Calculated properties

Q: What does harmonic transition-state theory on RPBE//rev-vdW-DF2 give for the reaction CH2CH2NCH2* → CH2CHNCH2* + H* on Al-terminated Ni2Al3(10-11)?
A: The log10 of the forward rate constant in s⁻¹ (200 °C) is 10.1, the log10 of the forward rate constant in s⁻¹ (300 °C) is 10.6, the log10 of the forward rate constant in s⁻¹ (400 °C) is 10.9 and the log10 of the backward rate constant in s⁻¹ (300 °C, per site at unit coverages) is 5.9.

Task: estimate the harmonic transition-state theory on r²SCAN+rVV10//rev-vdW-DF2 result for CH$_3$CH(CH$_3$)OH* → CH$_3$CH(CH$_2$)OH* + H* on Rh(111) precovered with 6.0 Cl/nm² (simulation cell of 1.01 nm² in the surface plane) (remark: the same calculation in rev-vdW-DF2 missed its lab check on clean surfaces' barriers; the slab's lower magnetic state isn't used; may be too fast, as any rise to the separated fragments isn't counted).
Answer: log10 of the forward rate constant in s⁻¹ (200 °C) 4.2, log10 of the forward rate constant in s⁻¹ (300 °C) 5.5 and log10 of the forward rate constant in s⁻¹ (400 °C) 6.4

Q: What does harmonic transition-state theory on rev-vdW-DF2 give for the reaction Ru(Me-amd)2(CO)2* → Ru(Me-amd)(CO)2* + Me-amd* on Ru(0001) precovered with 5.0 CH3 per nm² (1.59 nm² cell, Me-amd: N,N'-dimethylacetamidinate) (remark: this method missed its lab check on clean surfaces' barriers; DFT didn't follow the whole path; may be too fast, as any rise to the separated fragments isn't counted)?
A: The log10 of the forward rate constant in s⁻¹ (200 °C) is 6.8, the log10 of the forward rate constant in s⁻¹ (300 °C) is 7.9 and the log10 of the forward rate constant in s⁻¹ (400 °C) is 8.7.

Task: estimate the harmonic transition-state theory on rev-vdW-DF2 result for the reaction Ni(acac)2* → Ni(CH3C(O)CHC(CH2)O)(acac)* + H* on Ni/Si-terminated NiSi(010) (axes b < a < c) (acac: acetylacetonate) (remark: this method missed its lab check on barriers; the barrier may be far too high, as the path may not begin at the reactant's lowest pose).
Answer: log10 of the forward rate constant in s⁻¹ (200 °C) 3.6, log10 of the forward rate constant in s⁻¹ (300 °C) 5.3, log10 of the forward rate constant in s⁻¹ (400 °C) 6.6, log10 of the backward rate constant in s⁻¹ (300 °C, per site at unit coverages) -0.3 and log10 of the reaction probability per collision from the gas (300 °C) 0.0

Task: estimate the harmonic transition-state theory on optB88-vdW//rev-vdW-DF2 result for the reaction MoCp(CO)2(NO)* → Mo(cyclo[CCHCHCHCH])(CO)2(NO)* + H* on Mo(321) precovered with 10.8 NH per nm² (simulation cell of 1.67 nm² in the surface plane) (remark: the same calculation in rev-vdW-DF2 missed its lab check on clean surfaces' barriers; the surface itself rearranges; an adsorbed state may be short-lived; it may split as it lands; the barrier may be far too high, as the path may not begin at the reactant's lowest pose; may be too fast, as any rise to the separated fragments isn't counted).
Answer: log10 of the forward rate constant in s⁻¹ (200 °C) -1.1, log10 of the forward rate constant in s⁻¹ (300 °C) 1.3 and log10 of the forward rate constant in s⁻¹ (400 °C) 3.1

Q: What does harmonic transition-state theory on r²SCAN+rVV10//rev-vdW-DF2 give for the reaction acac* → CH3CCHC(CH3)O* + O* on Al/Cu-terminated η2-CuAl(001) (axes b < c < a) (acac: acetylacetonate) (remark: the same calculation in rev-vdW-DF2 missed its lab check on barriers)?
A: The log10 of the forward rate constant in s⁻¹ (200 °C) is 6.4, the log10 of the forward rate constant in s⁻¹ (300 °C) is 7.3, the log10 of the forward rate constant in s⁻¹ (400 °C) is 7.9 and the log10 of the backward rate constant in s⁻¹ (300 °C, per site at unit coverages) is 5.3.

Task: estimate the harmonic transition-state theory on optB88-vdW//rev-vdW-DF2 result for the reaction Si3H8* → SiH3SiHSiH3* + H* on Si-terminated tetragonal MoSi2(112) precovered with 14.5 F per nm² (1.24 nm² cell) (remark: the same calculation in rev-vdW-DF2 missed its lab check on clean surfaces' barriers; the surface itself rearranges; the layer rearranges into a lower form than its reference; the layer has a lower arrangement that the search missed; counts from the reactant's rearranged layer; may include a further rebuilding of the surface).
Answer: log10 of the forward rate constant in s⁻¹ (200 °C) -1.4, log10 of the forward rate constant in s⁻¹ (300 °C) 0.9 and log10 of the forward rate constant in s⁻¹ (400 °C) 2.6

Task: estimate the harmonic transition-state theory on r²SCAN+rVV10//rev-vdW-DF2 result for breakdown of CHC(C)CC already adsorbed on Al/Ru-terminated RuAl(110) into CCCC* and CH* (remark: the same calculation in rev-vdW-DF2 missed its lab check on barriers; the slab's lower magnetic state isn't used).
Answer: log10 of the forward rate constant in s⁻¹ (200 °C) 9.8, log10 of the forward rate constant in s⁻¹ (300 °C) 10.5, log10 of the forward rate constant in s⁻¹ (400 °C) 10.9 and log10 of the backward rate constant in s⁻¹ (300 °C, per site at unit coverages) 0.7

Q: What does harmonic transition-state theory on RPBE//rev-vdW-DF2 give for Al(CH$_3$)$_2$Cl* → Al(CH$_3$)Cl* + CH$_3$* on I-precovered (5.2 nm⁻²) Al/Sc-terminated Al$_3$Sc(111) (simulation cell of 1.16 nm² in the surface plane) (remark: the layer rearranges into a higher form than its reference, and a lower one may exist; may be too fast, as any rise to the separated fragments isn't counted; the reactant is unbound in this method, so this means little)?
A: The log10 of the forward rate constant in s⁻¹ (200 °C) is -2.5, the log10 of the forward rate constant in s⁻¹ (300 °C) is 0.0 and the log10 of the forward rate constant in s⁻¹ (400 °C) is 1.7.

Task: estimate the harmonic transition-state theory on rev-vdW-DF2 result for AlHF$_2$_ads → AlF$_2$_ads + H_ads on aluminum-terminated NiAl(100) (remark: this method missed its lab check on barriers).
Answer: log10 of the forward rate constant in s⁻¹ (200 °C) 9.1, log10 of the forward rate constant in s⁻¹ (300 °C) 9.8, log10 of the forward rate constant in s⁻¹ (400 °C) 10.3, log10 of the backward rate constant in s⁻¹ (300 °C, per site at unit coverages) 9.2 and log10 of the reaction probability per collision from the gas (300 °C) 0.0

Q: What does harmonic transition-state theory on RPBE//rev-vdW-DF2 give for scission of W(CH$_3$)$_6$* into W(CH$_3$)$_5$* and CH$_3$* on Si-terminated WSi$_2$ (112) in its tetragonal form, precovered with 14.5 silicon atoms per nm² (simulation cell of 1.24 nm² in the surface plane) (remark: an adsorbed state may be short-lived; the search may have missed a lower arrangement of the layer; may be too fast, as any rise to the separated fragments isn't counted; the reactant is unbound in this method, so this means little)?
A: The log10 of the forward rate constant in s⁻¹ (200 °C) is 13.0, the log10 of the forward rate constant in s⁻¹ (300 °C) is 13.1 and the log10 of the forward rate constant in s⁻¹ (400 °C) is 13.1.

Q: What does harmonic transition-state theory on optB88-vdW//rev-vdW-DF2 give for 1-dimethylamino-2-propoxide (dmap*) + H$_2$O$_2$* → 1-dimethylamino-2-propanol (Hdmap*) + OOH* on Ni(111) (Hdmap: 1-dimethylamino-2-propanol, dmap: 1-dimethylamino-2-propoxide) (remark: the same calculation in rev-vdW-DF2 missed its lab check on barriers; close to its periodic image, so may depend on the cell's size; no saddle was found on the path; a reactant or product has no intact minimum; further bonds break past the saddle)?
A: The log10 of the forward rate constant in s⁻¹ (200 °C, per site at unit coverages) is 10.5, the log10 of the forward rate constant in s⁻¹ (300 °C, per site at unit coverages) is 10.9 and the log10 of the forward rate constant in s⁻¹ (400 °C, per site at unit coverages) is 11.2.

Task: estimate the harmonic transition-state theory on RPBE//rev-vdW-DF2 result for the reaction Ir(cod)(Cp)* + O* → Ir(cyclo[CCHCHCHCH])(cod)* + OH* on Ir(211) (cod: 1,5-cyclooctadiene) (remark: an adsorbate's ring lies on the surface, and has nearly left its metal; the barrier may be far too high, as the path may not begin at the reactant's lowest pose).
Answer: log10 of the forward rate constant in s⁻¹ (200 °C, per site at unit coverages) -4.3, log10 of the forward rate constant in s⁻¹ (300 °C, per site at unit coverages) -1.3, log10 of the forward rate constant in s⁻¹ (400 °C, per site at unit coverages) 0.8 and log10 of the backward rate constant in s⁻¹ (300 °C, per site at unit coverages) -10.8

Q: What does harmonic transition-state theory on r²SCAN+rVV10//rev-vdW-DF2 give for SiH$_3$Cl(ads) → SiH$_2$Cl(ads) + H(ads) on TiSi$_2$(111) (C54 phase, Si termination, Br precoverage 8.8 nm⁻²) (simulation cell of 1.36 nm² in the surface plane) (remark: the same calculation in rev-vdW-DF2 missed its lab check on clean surfaces' barriers; the surface itself rearranges; the layer rearranges into a lower form than its reference; the layer has a lower arrangement that the search missed; the barrier may be too high, as the path starts above the reactants' lowest state; counts from the reactant's rearranged layer; the top may be too high, as its layer is in a higher form than the reactant's; the search may have missed a lower arrangement of the layer; may include a further rebuilding of the surface; the layer is metastable)?
A: The log10 of the forward rate constant in s⁻¹ (200 °C) is -10.8, the log10 of the forward rate constant in s⁻¹ (300 °C) is -6.9 and the log10 of the forward rate constant in s⁻¹ (400 °C) is -4.2.

Task: estimate the harmonic transition-state theory on rev-vdW-DF2 result for the reaction Al(hfac)(CH3)* → Al(hfac)* + CH3* on Al/Cu-terminated θ-CuAl2(101) (hfac: hexafluoroacetylacetonate) (remark: this method missed its lab check on barriers).
Answer: log10 of the forward rate constant in s⁻¹ (200 °C) 3.4, log10 of the forward rate constant in s⁻¹ (300 °C) 5.0, log10 of the forward rate constant in s⁻¹ (400 °C) 6.1 and log10 of the backward rate constant in s⁻¹ (300 °C, per site at unit coverages) 9.6

Q: What does harmonic transition-state theory on RPBE//rev-vdW-DF2 give for IrCl(CO)$_3$* dissociation to Ir(CO)$_3$* and Cl* on the Al/Ir-terminated IrAl(110) surface at a preadsorbed CH$_3$ coverage of 5.9 nm⁻² (simulation cell of 1.02 nm² in the surface plane) (remark: the saddle has no imaginary mode on a rigid slab; may be too fast, as any rise to the separated fragments isn't counted)?
A: The log10 of the forward rate constant in s⁻¹ (200 °C) is 7.4, the log10 of the forward rate constant in s⁻¹ (300 °C) is 8.3, the log10 of the forward rate constant in s⁻¹ (400 °C) is 9.0 and the log10 of the reaction probability per collision from the gas (300 °C, if the layer doesn't block it) is -9.2.